First-principles data

crystal	symmetry	system	theory	d_min(Ga–N) at peak stress (neighbor pairs of the unstrained lattice) [Å]	maximum Ga–N bond length at peak stress (bonds as defined in the unstrained crystal) [Å]	d_min(In–N) at peak stress (neighbor pairs of the unstrained lattice) [Å]	maximum In–N bond length at peak stress (bonds as defined in the unstrained crystal) [Å]
GaN	P63mc	ordered alloy with In on 1 of 4 Ga sites, wurtzite structure, neutral Ga3InN4 cell of symmetry P3m1, In fills whole (0001) planes, in shear on (10-10) along [-12-10], other stresses relaxed	DFT (r2SCAN)	1.92	2.08	2.09	2.17